Crystal & Method & Result \\
\hline
Au(001)/Ta-terminated Ta$_{2}$N(0001) (ε-Fe2N type) & r2SCAN+rVV10 & ideal work of separation (W$_{sep}$) 4.35 J/m2; work of adhesion (capped at twice the metal surface energy) 2.79 J/m2; contact angle 0 °; interfacial separation 2.10 Å \\
α-Pa(110) on top of monoclinic Ni$_{5}$Ge$_{3}$(001) & r2SCAN+rVV10 & separation work 3.78 J/m2; shortest interatomic distance across the interface 2.59 Å; Φ(Pa) − Φ(Ni$_{5}$Ge$_{3}$) -1.21 eV \\